Computed values

Ti4TaNbP2 [Amm2, #38] was studied in r²SCAN, where its ρ_calc equals 7.063 g cm⁻³, its mean NN distance equals 2.522 Å, its cell length a equals 7.684 Å, its b equals 3.420 Å, its unit cell dimension c equals 9.433 Å and its average nearest-neighbor distance around Ta (CN = 15) equals 3.002 Å.